Calculated properties

formula & case & theory & remark & Ge 3d5/2 BE (vs. E_vac of the adsorbate-free surface, one-point calibration to experiment) [eV] & Ge 3d5/2 BE shift from the substrate signal [eV] \\
\hline
bare Ge(100) in the p(2×2) buckled-dimer reconstruction & surface Ge atom (bonded to 3 Ge, and to N of the adsorbate; 0.7 Å below the adsorbate-free surface's top heavy atom) beside intact adsorbed NH3, at a coverage of 0.78/nm² & PBEsol ΔSCF on r2SCAN+rVV10 geometries & a 3p hole stands in for the 3d one & 34.24 & 0.42 \\